1. GaAs, copper atom occupying a gallium lattice site adjacent to a gallium antisite on the arsenic site, energetically preferred configuration in each charge state: HSE06 lowest principal elastic dipole moment at charge -2 and E_F = E_v (positive sign: defect expands the lattice) -7.5 eV, intermediate principal value of the elastic dipole tensor (positive = expansive) for charge state -2, Fermi level at the VBM 5.1 eV, largest principal elastic dipole component, q = -2, Fermi level referenced to and set at the VBM (positive sign for lattice dilation) 5.1 eV
2. alpha-quartz SiO2 in P3_221, magnesium atom occupying a silicon lattice site adjacent to a phosphorus atom occupying a silicon lattice site, spin-polarized, total moment 1 μB at charge state +2 and 0 μB at charge state +1: HSE06 (remark: it has rearranged away from the named sites; such values missed their lab check) reorganization energy in charge state +2, from the optimized geometry of charge state +1 1.35 eV, dimensionless Huang–Rhys coupling constant S for the defect relaxing in charge state +2 from its charge +1 geometry 37, effective phonon energy ħΩ in charge state +2, along the +2/+1 configuration coordinate 30 meV, reorganization energy in charge state +1, from the optimized geometry of charge state +2 1.67 eV, dimensionless Huang–Rhys coupling constant S for the defect relaxing in charge state +1 from its charge +2 geometry 42, effective phonon energy ħΩ in charge state +1, along the +2/+1 configuration coordinate 34 meV
3. bare Ru(0001), band of the rock of CH3 bonded to Si (mixed with the rock of CH3 bonded to Ru and Si; one mode per cell) at the reacting site before the step Cl* + SiMe3* → SiMe3Cl (earlier: SiMe3Cl dissociates at its bond to Cl), 1.0 nm² cell: rev-vdW-DF2 (remark: not checked against measurements) I_IR per cell (E ⊥ surface) 0.5 km/mol
4. amorphous InGaZnO_x (In/Ga/Zn molar ratio 1/2/1), O atom (bonded to 1 In, 1 Ga and 1 Zn; 3.55 Å from the defect) at an O vacancy holding two H (charge +2; as one H on metal and a hydroxyl; the missing O was bonded to 2 Ga and 1 Zn; nearest metals Ga at 1.6 Å, Zn at 2.7 Å, Ga at 2.8 Å, Ga at 2.8 Å and Ga at 3.1 Å): r²SCAN (remark: not checked against measurements; a learned potential made the glass; without the cell's charged background, about 0.2 eV higher per unit of positive charge; with the core hole its sign may differ) initial-state O 1s core-level binding energy shift relative to the O average in the defect-free film -0.21 eV, O 1s BE shift (initial state only, same atom, defective minus pristine) 0.23 eV
5. Mo–O bond cleavage in MoO2(OH)-OMoO2OH (a cluster model of MoO3) by HF in aqueous solution, 1 extra explicit water, etchant concentration 1 mol dm⁻³, route on which the metal binds the new group first: ωB97M-V/SMD//B3LYP-D4 (remark: this method missed its lab check; includes the metal's uptake of water; the metal may hold too few waters; forms with a further bridge, which can be much lower, were left out) ΔG_RC relative to isolated reactants (T = 25 °C) 20.5 kJ mol⁻¹, activation free energy ΔG‡ from the isolated reactants to TS1 at 25 °C (H transfer with formation of the Mo-F bond) 28.2 kJ mol⁻¹, Gibbs energy with respect to the infinitely separated reactants of the intermediate with the bond intact and a new group other than water coordinated to the metal at 25 °C -20.8 kJ mol⁻¹, ΔG of the product complex vs. separated reactants (25 °C) 25.1 kJ mol⁻¹
6. cleavage of adsorbed SiClI2 into adsorbed SiClI and one I adatom on the Si-terminated (021) face of TiSi2 in the C49 structure (lattice constants ordered a < c < b): optB88-vdW//rev-vdW-DF2 (remark: the same calculation in rev-vdW-DF2 missed its lab check; the surface itself rearranges; an adsorbate has partly split; further bonds break past the saddle) activation barrier relative to the adsorbed reactant 0.07 eV
7. thermal ALD of ScSi on Sc/Si-terminated ScSi(010) (axes c < a < b) from ScI3, then SiH3N(CH3)2, doses: 10 Pa for 2 s then 100 Pa for 10 s, with 5 s purges: a mean-field microkinetic model on r²SCAN+rVV10//rev-vdW-DF2 (worse than guessing on published processes) (remark: this model missed its lab check; the model has no silicide that is richer in Si; no growth of ScSi, with solid SiC favoured; that may be false, as this functional puts deposition too far uphill) net Sc growth per cycle at 400 °C 0.00 atoms/nm²
8. monoclinic HfO2 in P21/c, C on O's site next to Ca on Hf's site, charge +2, on the O site with 3 Hf at 2.04 to 2.14 Å, atom: C with 2 O at 1.30 to 1.34 Å, 3 Hf at 2.45 to 2.78 Å and 1 Ca at 2.52 Å, part of the defect: r²SCAN ΔSCF (remark: such values missed their lab check; less sure, as charge may have moved towards the hole) C 1s XPS chemical shift vs. interstitial C (q = +4) -3.51 eV, core-hole screening contribution to the C 1s binding-energy shift with respect to the carbon interstitial with charge +4 -0.57 eV
9. Ge-doped GaP (F-43m, 7.7×10²⁰ cm⁻³, 3.12% of Ga sites substituted), periodic dopants in the neutral charge state, lattice vectors of the r2SCAN-relaxed undoped host, spin-orbit effects omitted: TASK on r²SCAN geometries (remark: not checked against measurements; its carriers are neither clearly free nor bound; the conduction band edge is ill-defined) shift due to doping of the lowest-lying minority-spin state of the split conduction band minimum (CBM) -0.157 eV, spectral weight (SW) of the lowest-energy minority-spin level arising from CBM splitting 49 %, doping-induced energy shift of the second-lowest CBM sublevel, minority spin 0.032 eV, spectral weight of the second-lowest-energy component of the split conduction band minimum in the minority-spin channel 38 %, minority-spin shift of the third-lowest conduction-band-edge sublevel upon doping 0.225 eV, minority-spin spectral weight of the third-lowest split conduction-band-edge level 10 %
10. Sn-doped InSb (F-43m, 4.5×10²⁰ cm⁻³, 3.12% of In sites substituted), periodic dopant array, charge state q = 0, cell fixed to the undoped r2SCAN+rVV10 lattice, no SOC: TASK on r²SCAN geometries (remark: not checked against measurements) ΔE_VBM (doped minus undoped, host cores aligned) -0.035 eV, Bloch character retained by the valence band edge 100 %, Sn-projected weight of the valence-band edge 0.5 %, CBM shift upon doping, with host-core alignment -0.122 eV, unfolded spectral weight of the conduction band minimum 93 %, Sn character of the CBM 3.7 %
11. cubic diamond (C), substitutional selenium impurity, total magnetic moment 1 μB for q = -1 and 0 μB for q = -2, metastable configuration at q = -1: HISS (remark: such values missed their lab check) optical ionization energy (vertical) for electron detrapping from charge -2 1.26 eV, vertical transition energy for radiative hole capture, initial charge state -2 4.76 eV
12. SiO2 on (001) silicon, O atom (bonded to 2 Si at 1.60 to 1.67 Å with an angle of 156°; 3.5 Å from the defect's centre; 0.4 Å into the amorphous SiO2 from the interface) at a Si dangling bond (backed by three Si) (charge -1; 0.5 Å into the Si from the interface) in a stack: HSE06 ΔSCF (remark: atoms' shifts narrowly missed their lab check; one small model of the interface) O 1s CLS vs. the same atom with the defect absent -0.61 eV
13. HfSSe (Se-Hf-S from the bottom) on GaSe bilayer with the GaSe layer on AbbA and the HfSSe layer on BaC sites, sites labeled bottom to top, uppercase for anions and lowercase for cations, strained to the same lattice parameter: LDA (remark: not checked against measurements) E_v vs. top-surface vacuum level -5.837 eV, CBM vs. vacuum (top surface) -5.228 eV
14. pristine iridium (111) substrate, Cl atom (in a molecule with no bond to the surface; bonded to Si; one of 6 alike) of intact adsorbed Si2Cl6, coverage 0.98 × 10¹⁴ cm⁻²: r²SCAN+rVV10 (remark: at best metastable, as a reacted form is lower) d_Cl-Si 2.04 Å, height along the surface normal, measured from the adsorbate-free slab's topmost heavy atom 3.4 Å
15. amorphous In-Ga-O with In:Ga = 1:1, O atom (bonded to 3 Ga at 1.89 to 1.98 Å), quenched sample no. 7, free of defects: HSE06 on r²SCAN geometries (remark: such values missed their lab check; a learned potential made the glass) oxygen-17 quadrupolar coupling C_Q 6.25 MHz
16. tetragonal SrTiO3 in I4/mcm, Zn on Ti's site, charge -1, spin 1/2, about C1 symmetry, nucleus: Sr with 12 O at 2.51 to 2.97 Å, 2.51 Å from the atom with the most spin: DD-PBE0 on HSE06 geometries (remark: this charge is never the stable one; some of the distortion may be the host's own; the isotropic part lacks core polarization) isotropic HFC of ⁸⁷Sr 4.19 MHz, axial hyperfine constant b(⁸⁷Sr) (with A∥ = a + 2b) -0.33 MHz
17. (Ge)(O)(Si)Si• center plus Cl near the interface between HfO2/SiO2 and Si0.5Ge0.5(001) epitaxially strained to Si, 0.4 Å into the Si0.5Ge0.5 from interface 4, lower (001) face of Si0.5Ge0.5 against SiO2: HISS (remark: one site in one model; the site was built around H, so may be tight; a lower structure may be missing; not checked against measurements) E_bind of Cl (isolated-atom reference, positive = stable against loss of the atom), same charge 0 with and without the atom 4.41 eV, binding energy relative to an isolated Cl atom (positive if bound) with the Fermi level at the valence band maximum of Si0.5Ge0.5 4.41 eV, Cl binding energy relative to the gas-phase atom (positive when bound, E_F midway between the VBM and CBM of Si0.5Ge0.5) 4.41 eV, Cl binding energy E_b (free-atom reference, positive if bound, E_F at the Si0.5Ge0.5 CBM) 4.26 eV
18. CH3CH2OH* dissociation to CH3CHOH* + H* on (CH3)3CN/Mo(110) with 2.9 (CH3)3CN species/nm², lateral cell area: 1.75 nm²: harmonic transition-state theory on RPBE//rev-vdW-DF2 (remark: any barrier to entering the layer is left out) log10 of the unblocked reaction probability per gas-surface encounter at 300 °C (no blocking by the layer) -18.1
19. reaction ZrF4(g) + 4 SiH2I2(g) → ZrSi2(s) + 2 SiF2(g) + 4 H2(g) + 8 I(g): rev-vdW-DF2 (remark: this method missed its lab check, putting depositions too far uphill) reaction energy from total electronic energies 16.11 eV, Gibbs reaction energy at 200 °C, all gases at 1 bar each 11.51 eV, Gibbs reaction energy at 300 °C, all gases at 1 bar each 10.58 eV, Gibbs reaction energy at 400 °C, all gases at 1 bar each 9.65 eV
20. 4H-SiC, fluorine atom occupying a carbon lattice site adjacent to a silicon antisite on the carbon site, 4H polytype, charge 0, spin 1/2, on the quasi-cubic site of C and the quasi-cubic site of C, about C1 symmetry, nucleus: Si with 3 C at 1.86 to 1.88 Å, with the most spin: DD-PBE0 on HSE06 geometries (remark: the isotropic part lacks core polarization) isotropic HFCC of ²⁹Si -390 MHz, ²⁹Si anisotropic HFCC A_aniso (A∥ = A_iso + 2A_aniso) -53.8 MHz
21. pristine (111) facet of Pt, ordered monolayer of the amine C10H6F17N (R-NH2 → RNH2*, R = 1H,1H,2H,2H-perfluorodecyl), molecules packed at 3 per nm², 1 to a cell: rev-vdW-DF2 (remark: this kind of calculation missed its lab check; such tilts were far too large) tail tilt angle θ from the surface normal 47 deg
22. amorphous In-Ga-O with In:Ga = 2:1, Ga atom (bonded to 5 O at 1.88 to 2.02 Å), quenched sample no. 7, free of defects: HSE06 on r²SCAN geometries (remark: such values missed their lab check; a learned potential made the glass) ⁷¹Ga QCC (C_Q) 15.2 MHz
23. Ge(100)-(2×1), with one SH and one H on each dimer, and every SH on the same side of the row, gain peak (mostly the antisymmetric C-H stretch of CH3 bonded to N; the lower in wavenumber of 2 such) in the infrared difference spectrum (after less before, reacting groups only, field normal to the surface, 20 cm-1 line width) of the step S-H* + Hf(NMe2)4 → S-Hf(NMe2)3* + HNMe2, 1.3 nm² cell: r²SCAN+rVV10 (remark: the product may have lower forms) harmonic frequency 2984 cm^-1
24. As on Ga's site with added H near the interface of Al2O3 on As-terminated In0.5Ga0.5As(001), 2.3 Å into the In0.5Ga0.5As from interface 1, the upper As-terminated (001) face of In0.5Ga0.5As against Al2O3: TASK (remark: one site in one model; the same calculation in HSE06 missed its lab check) E(+1/-1) − E_V, with E_V of In0.5Ga0.5As 0.64 eV
25. gas-phase dissociative electron attachment e⁻ + Nb(O)Et3 → Nb(O)Et2⁻ (rearranged) + C2H5: B2GP-PLYP-D3(BJ)//ωB97X-D3(BJ) (remark: not checked against measurements; a ground state's spin is unsure) 0 K thermochemical limit for the reaction 2.03 eV
26. alpha-Al2O3 in R-3c, Co on Al's site, charge -2, spin 1, about C3 symmetry, nucleus: O with 3 Al at 1.77 to 1.87 Å and 1 Co at 2.04 Å, 2.04 Å from the atom with the most spin, mean of 3 alike: HSE06 integrated p spin density inside the atomic PAW sphere 0.011 electrons
27. N at a subsurface interstitial site of W(110), least strongly bound atom of the N adlayer (10.5 nm⁻², 6 per cell), lowest-energy site at a depth of up to 2.15 Å, other adatoms remaining on the surface: BEEF-vdW on rescaled rev-vdW-DF2 geometries (remark: the same calculation in rev-vdW-DF2 missed its lab check on pure metals) ΔE vs. N(ads) 0.76 eV
28. La2Si2O7 (amorphous), one N2 molecule, lowest-energy site in one cell, centered 2.28 Å from the nearest atom of the pristine glass, shortest contact N–O 2.63 Å: PBE0-D3(BJ) on r²SCAN+rVV10 geometries (remark: not checked against measurements; a learned potential made the glass; bonds of the glass change) solution energy E_sol (gas-phase reference, negative = bound) 0.43 eV
29. cleavage of the Ge-H bond of Ge(SiH3)3-H (a cluster model of SiGe) by HF with H3O⁺ in aqueous solution, 3 additional explicit water molecules, 1 M preassociated etchant, direct pathway without adduct formation: LC-ωPBE-D3(BJ)/SMD//B3LYP-D4 (remark: this method missed its lab check; ωB97M-V's barriers for Ge and SiGe are far above those from measured etch rates) Gibbs free energy barrier at 25 °C (largest rise from the reactants or any preceding minimum) 147.0 kJ mol⁻¹, log10 of the Eyring rate constant per bond (s⁻¹) at 25 °C and 1 M preassociated etchant -13.0
30. AlN, hafnium atom occupying an aluminum lattice site adjacent to a zirconium atom occupying an aluminum lattice site, charge 0, spin 1, about Cs symmetry, nucleus: Al with 4 N at 1.86 to 1.90 Å, 3.2 Å from the atom with the most spin, mean of 2 alike: HSE06 (remark: the ground state is unsure; the sign means little, as η is near 1) ²⁷Al quadrupolar coupling constant 2.38 MHz, nuclear quadrupole coupling asymmetry η 0.92
31. bare Si(100), with buckled dimers (p(2×2)), band of the bend of CH bonded to two C and Hf (mixed with the C-C stretch of CH bonded to two C and Hf; the 4th highest in wavenumber of 6 such; 2 modes per cell) at the reacting site after the step HfCp(NMe2)3 → Hf(C5H5)(NMe2)2* + NMe2*, 1.2 nm² cell: PBEsol (remark: not checked against measurements; the product may have lower forms; rough, from few k-points) IR band intensity per simulation cell (sum over both field directions parallel to the surface) 29 km/mol
32. HfF4(-111), reaction Hf(C2H5)3* + F* + C2H6(g) → Hf(C2H5)4* + HF(g) at a top Hf atom (originally bonded to 6 F), 1.78 nm² cell: r²SCAN+rVV10 (remark: not checked against measurements) ΔE_uptake of the ligand 3.03 eV